Simulation summary

[r2SCAN] CaLaNi [Cmcm]: calculated Eg = 0.00 eV
[r2SCAN] orthorhombic cesium praseodymium nitride Cs3PrN2 [Cmcm] (remark: 4f levels left out): calculated Eg = 0.00 eV
[PBEsol] hexagonal niobium iron aluminum carbide NbFe2AlC2 [P63/mmc]: calculated Eg = 0.00 eV
[r2SCAN+U+rVV10] monoclinic zinc manganese tin oxide Zn2MnSnO6 [Pc]: calculated Eg = 1.47 eV
[r2SCAN] Hf3WN6 [P-1], no spin: calculated Eg = 1.32 eV
[r2SCAN] orthorhombic vanadium chromium boride V7Cr3B16 [Pmm2]: calculated Eg = 0.00 eV
[HSE06] MgSe [I4/mcm]: calculated Eg = 2.95 eV [observed: MgSe (zincblende, F-43m): band gap = 4.0 eV]
[HSE06] monoclinic MoB2O6 [Cm]: calculated Eg = 4.03 eV
[HSE06] hexagonal strontium fluoride SrF2 [P-62m]: calculated Eg = 9.04 eV
[r2SCAN] tetragonal Ti-Mn-In-Al compound Ti4MnIn2Al [P4/mmm]: calculated Eg = 0.00 eV
[r2SCAN+U] orthorhombic MnPoO3 [Pnma]: calculated Eg = 2.49 eV
[r2SCAN] V6AsP [F4132]: calculated Eg = 0.00 eV
[PBEsol] tetragonal Co-Al compound Co3Al2 [I4/mmm]: calculated Eg = 0.00 eV
[r2SCAN+rVV10] monoclinic magnesium carbide MgC [P21/m]: calculated Eg = 0.00 eV
[HSE06] monoclinic Mo5O14Cl2 [P21]: calculated Eg = 2.88 eV
[HSE06] cubic Na3PSe4 [I-43m]: calculated Eg = 2.08 eV